DFT results

| Compound | Case | Functional | Remark | ΔE<sub>B</sub>(Ga 2p) with respect to the pristine-film Ga average [eV] |
|---|---|---|---|---|
| a-InGaZnO<sub>4</sub> cooled at a rate of 270 × 10¹² K/s | Ga atom (neighbours O at 1.88, 1.88, 1.98 and 1.99 Å; H at 1.80 Å; nearest metal In at 2.99 Å; 1.8 Å from the defect) at an O vacancy holding one H (charge +1; as H on metal; the missing O was bonded to 1 In, 1 Ga and 1 Zn; nearest metals Ga at 2.0 Å, In at 2.1 Å, Zn at 2.7 Å, In at 3.1 Å and Ga at 3.4 Å) | LAK ΔSCF on r2SCAN geometries | not checked against measurements; a learned potential made the glass; without the cell's charged background, about 0.2 eV higher per unit of positive charge | 0.04 |